Computed values

compound & symmetry & case & method & remark & workfunction [eV] \\
\hline
Mg5Y & R32 & (10-10) surface, 4.8 Å film & vdW-DF-C09 & - & 2.94 \\
orthorhombic YNi$_{2}$Zn & No. 51 & (001) surface, slab thickness = 19.6 Å & DFT-PBEsol & - & 3.54 \\
monoclinic Ni$_{2}$AlP & No. 14 & (010) surface, slab thickness = 5.4 Å & DFT-r2SCAN & - & 4.92 \\
monoclinic Pt$_{2}$GaSi & No. 11 & (001) surface, slab thickness = 12.5 Å & DFT (LDA) & - & 4.33 \\
rhombohedral Ta$_{2}$W$_{2}$Mo & No. 166 & (11$\bar{2}$0) surface, slab thickness = 9.0 Å & DFT (LDA) & - & 4.59 \\
LuAuSi & P-6m2 & (11-20) surface, 6.4 Å film & DFT-r2SCAN & doubtful & 4.25 \\
tetragonal ScZrN$_{2}$ & No. 123 & (110) surface, slab thickness = 4.5 Å & DFT (LDA) & - & 2.53 \\
Zr$_{2}$NbAg & - & (110)-oriented film, ~7 Å thick, outermost Ag replaced by Au & DFT-r2SCAN & - & 4.16 \\
orthorhombic Ti$_{2}$Pd$_{3}$ & No. 63 & (010) surface, slab thickness = 7.0 Å & optPBE-vdW & - & 4.49 \\
SrCuMnTe3 & P21/m & (010) surface, 8.3 Å film & DFT-PBEsol & - & 4.12 \\
Mg$_{2}$Ir$_{3}$Sb & - & (10$\bar{1}$0)-oriented film, film thickness ~8 Å, plane indexed on the ordered lattice & BEEF-vdW & - & 4.37 \\
Ba3Al2GeSi & - & (100) film, about 11 Å thick (on the ordered crystal's own axes), with Cd for the outermost Al & BEEF-vdW & - & 3.17 \\
orthorhombic TaWMo$_{2}$ & No. 71 & (010) surface, slab thickness = 6.7 Å & DFT-HSE06 & - & 4.80 \\
tetragonal Nb$_{4}$CrN$_{5}$ & No. 87 & (100) surface, slab thickness = 6.9 Å & DFT-HSE06 & - & 3.01 \\
SrIr2Si2 & P4/nmm & (100) surface, 6.2 Å film & BLYP & - & 3.03 \\
Ni3Au2CuSn6 & P-31m & (11-20) surface, 3.5 Å film & DFT-PBEsol & - & 4.55 \\